First-principles data

compound; space group; system; expt.; functional; remark; surface energy γ [J/m2]
AlCu₂Ag₂(112̄0) surface; R3m; 8.4 Å film; -; DFT-PBEsol; -; 1.23
Cu(0 0 1) surface; -; 21.7 Å film; Cu (Fm-3m): mean surface energy = 1.67 J/m² (solid-vapour, used for boundary data at 1065 C); DFT-PBE; -; 1.44
monoclinic NbYO₄(0 1 0) surface; -; 10.9 Å film; -; PET-MAD-S 1.6 (machine-learned potential); -; 1.30
chlorargyrite (AgCl); -; (0 0 1) face, 16.8 Å film; -; DFT-r2SCAN; doubtful: it includes the strain energy of another functional's geometry; 0.24
Al₃PAs₂(112̄0) surface; P3m1; 7.9 Å film; -; PET-OMAD-S+D3(BJ) (machine-learned potential); -; 1.11
β-Si₃N₄(0001) surface; -; 4.4 Å film; Si3N4 (phase not stated): mean surface energy = 1.8 J/m² (powder, clean, not oxidised); AM05; doubtful: it includes the strain energy of another functional's geometry; 3.05
hcp Sc(101̄1) surface; P6₃/mmc; 5.0 Å film; -; SevenNet-l3i5 (machine-learned potential); -; 0.85
TaSiAs(1 0 0) surface; P4/nmm; 10.4 Å film; -; r2SCAN+rVV10; doubtful: it includes the strain energy of another functional's geometry; 2.25
Ga₃InAl₂Sb₆(0 1 0) surface; Cm; 13.1 Å film; -; DFT-PBEsol; -; 0.59
VSc₂(112̄0) surface; P6̄m2; 4.7 Å film; -; DFT-PBE; doubtful: it includes the strain energy of another functional's geometry; 1.49
NbMnAs₂(112̄0) surface; P3̄m1; 5.1 Å film; -; MACE-MPA-0 (machine-learned potential); -; 1.29
gamma-CuTi(1 0 0) surface; P4/nmm; 6.2 Å film; -; PET-MAD-S 1.6 (machine-learned potential); -; 2.35